Calculated properties

Compound & Space group & System & Theory & ħω_p (Drude) [eV] \\
\hline
Y2BiO2 & I4/mmm & wavelength: 633, thickness: 10 & PBEsol, from the optical spectrum & 4.71 \\
Ta-W compound Ta5W3 & P4/mmm & - & r2SCAN, from the optical spectrum & 6.90 \\